Simulation summary

At the r2SCAN level, Sb substituting for Si at the coincidence CoSi2–w-AlN interface (Si-terminated CoSi2(111), N-terminated AlN(000-1)) (substituting on the most compressed Si site, one solute atom per 1.10 nm², matched at 9:13 surface cells, rotated by 13.9°, AlN strained by 0.7% and 0.7%) (remark: not checked against measurements; an idealized interface, with no sites tried inside the AlN) shows a segregation energy from a substitutional site in bulk CoSi2 (negative if bound) of 0.67 eV.

According to RPBE, Cl substituting for Co at the Σ11 (113)[1-10] symmetric tilt grain boundary in fluorite CoSi2 (one solute atom per 0.94 nm²) (remark: not checked against measurements; the solute relaxes over 1 Å off that site) has a segregation energy from a substitutional site in bulk CoSi2 (negative if bound) (most stable site) of -0.64 eV.

According to r2SCAN, B_Si at the coincidence-site-lattice interface between Si-terminated CoSi2(111) and bcc Ta(110) (replacing the most compressed Si, coverage one solute atom per 1.22 nm², 5:8 matching of surface cells, rotation 24.7°, Ta strain 0.5% and -1.5%) (remark: not checked against measurements; an idealized interface, with no sites tried inside the Ta) has a segregation energy from a substitutional site in bulk CoSi2 (negative if bound) of -0.57 eV.